Calculated properties

interstitial S in the Ru(10-10) subsurface, most stable subsurface site at depths of 2.15 to 4.3 Å, 1.4 S per nm²; rev-vdW-DF2 (remark: this method missed its lab check on pure metals; metastable, as a structure with a displaced host atom lies lower); absorption energy (S taken from gaseous H2S minus H2, negative if exothermic): 3.70 eV; energy relative to S on the surface: 6.52 eV
subsurface C_i at the Si-terminated MnP-type RhSi(011) surface, with b < a < c, C loading of 1.3 atoms/nm², energetically preferred site down to 2.15 Å beneath the surface; BEEF-vdW on rescaled rev-vdW-DF2 geometries (remark: the same calculation in rev-vdW-DF2 missed its lab check on pure metals); absorption energy (C taken from gaseous CH4 minus 2 H2, negative if exothermic): 3.91 eV; energy relative to C on the surface: 1.00 eV